DFT results

| Compound | Symmetry | Case | Theory | Remark | Result |
|---|---|---|---|---|---|
| rhombohedral TiVC2 | R-3m, #166 | - | r2SCAN+rVV10 | - | modulus of rigidity 220 GPa; Young's modulus of elasticity 530 GPa |
| rhombohedral KPrSe2(10-17) surface | R-3m, #166 | - | r2SCAN+rVV10 | - | E_surf 0.53 J/m^2 |
| La4Cu2Te3 | C2/m | - | r²SCAN | - | average volume per atom 29.7 A^3/atom |
| Ni4GeSi | P21/m | (013) surface, no spin | r²SCAN | - | electron work function 5.01 eV |
| Y2Ni2S | R-3m | (01-18) surface | PBEsol | - | E_surf 1.27 J/m^2 |
| monoclinic Pd11Ag24Te | Cm, #8 | - | r²SCAN | - | mass density 10.74 g/cc; decomposition energy (negative if stable) 32 meV per atom; E_coh 3.29 eV/atom; N(E_F) 0.27 per eV per atom |
| tetragonal Pb2NiF6 | I4/mmm, #139 | - | r2SCAN+U+rVV10 | - | modulus of rigidity 28 GPa; Young's modulus of elasticity 76 GPa |
| tetragonal TaNiB2(114) surface | I41/amd, #141 | - | r²SCAN | - | E_surf 2.76 J/m^2 |
| trigonal CsPd9Ag6S2 | P-3, #147 | - | r²SCAN | - | average volume per atom 19.2 A^3/atom |
| SrAg2V4O12 | P4/nbm | (101) surface | r²SCAN | perhaps lowered by a distortion | E_surf 0.58 J/m^2 |
| orthorhombic CaNi4Al(100) surface | Cmmm, #65 | spin-unpolarized | PBEsol | - | electron work function 3.88 eV |
| Pt2Zn | I4/mmm | - | r²SCAN | - | net magnetic moment μ 0.00 μB per atom |
| rhombohedral Ti29O14N21 | R-3, #148 | - | r²SCAN | - | mass density 4.89 g/cc; decomposition energy (negative if stable) 43 meV per atom; E_coh 6.67 eV/atom; N(E_F) 0.29 per eV per atom |
| tetragonal LaCuSb2 | P4/nmm, #129 | - | r²SCAN | - | heat of formation -0.69 eV/atom |
| Mn3In3TiSbO12 | R3 | - | r2SCAN+U | - | modulus of rigidity 62 GPa; Young's modulus of elasticity 164 GPa |
| monoclinic Ir2Ga | P2/m, #10 | - | r²SCAN | - | average volume per atom 14.1 A^3/atom |
| Cs2LiAlAsP | Cmce | - | r2SCAN+rVV10 | - | net magnetic moment μ 0.00 μB per atom |
| monoclinic Ti3VO6 | Pc, #7 | - | r²SCAN | - | maximum local magnetic moment 1.75 Bohr magnetons; magnetization 0.00 T; magnitude of the spin polarization at the Fermi level 0.00 %; magnetic energy difference ΔE = E_other − E_FM (lowest-energy other order) -36 meV per magnetic atom |
| hexagonal Ca2ZrO3(10-11) surface | P63/mmc, #194 | - | r²SCAN | may be polar | E_surf 1.23 J/m^2 |
| monoclinic Hf3Sn7O20 | P2/m, #10 | - | HSE06 | - | average volume per atom 12.2 A^3/atom |
| tetragonal WGeSi(001) surface | P4/nmm, #129 | slab: large | r²SCAN | - | hydrogen adsorption energy calculated with the r²SCAN functional -0.22 eV; chlorine adsorption energy calculated with the r²SCAN functional -0.84 eV; difference in adsorption energies (H minus Cl) at the r²SCAN level 0.62 eV |
| rhombohedral Li3Au2Ge2 | R-3m, #166 | - | r²SCAN | - | mass density 8.19 g/cc; decomposition energy (negative if stable) 0 meV per atom; E_coh 3.21 eV/atom; N(E_F) 0.15 per eV per atom |
| monoclinic La12CoNi9Ir2Al12(001) surface | Pm, #6 | - | r²SCAN | on the second side of (001), C next to La, H to Al and La | DFT-r2SCAN reaction barrier for CH4 dissociation from the adsorbed molecular precursor 0.82 eV; r2SCAN activation energy for CH4 dissociation from the gas phase 0.71 eV; E_ads(dissociated CH4, adjacent fragments, r2SCAN) -0.21 eV; transition-state (TS) energy for CH4 splitting at the r2SCAN level 0.71 eV |
| Sc2Rh3Al9 | C2/c | (10-1) surface | r²SCAN | - | electron work function 3.88 eV |